Computed values

Within PBEsol, Ni2In3 in #164 (uniaxial strain ∥ [11-20]: +1.6%) (remark: without LO-TO splitting) is found to have a highest optical phonon frequency at Γ of 214 1/cm.
Within PBEsol+D3, ordered Mg0.5Cd0.5Te in #115 (biaxially strained by +2.4% in the (001) plane, cell otherwise fixed) is found to have a calculated direct band gap of 1.413 eV.
Within PBEsol, Fe3Pt3Sb2As in #174 is found to have a DOS near E_F (about ±0.2 eV) of 0.845 states/eV per atom, a spin polarisation near the Fermi level of -44.12 % and a maximum site-projected spin moment of 2.670 μ_B.
Within HSE06, MnAu5 in #189 (+2.25% shear, axes [0001] and [1-100]) is found to have a total magnetic moment per atom of 0.8 μB per atom.
HfGe2 in #70 (using the TiGe2 cell parameters) was studied in r²SCAN, where its mean distance to the closest neighbouring atom equals 2.610 Å and its average nearest-neighbor distance at the 10-coordinate Hf site equals 2.790 Å.
TiVMo2O6 in #146 (+3.6% (0001) biaxial strain) was studied in r²SCAN (remark: doubtful: two programs disagree under PBEsol), where its mean distance to the closest neighbouring atom equals 2.028 Å, its shortest O–neighbor distance in the first coordination shell equals 1.998 Å, its distance from O to its farthest first-shell neighbor equals 2.114 Å and its relative change in the (0001) interplanar spacing equals -5.558 %.
Ni2CuIn in #119 was studied in BEEF-vdW, where its DOS near E_F (about ±0.2 eV) equals 0.610 states/eV per atom, its average v_F equals 4.824 10⁵ m/s, its Drude plasma energy ħω_p averaged over directions equals 5.461 eV, its unscreened plasma energy in the basal plane equals 5.154 eV, its intraband plasma frequency ω_p (E ∥ c) equals 6.029 eV and its orientationally averaged ρλ figure of merit equals 8.783 10⁻¹⁶ Ω m².
BaAl2C2 in #164 was studied in r²SCAN, where its DOS near E_F (about ±0.2 eV) equals 0.179 states/eV per atom.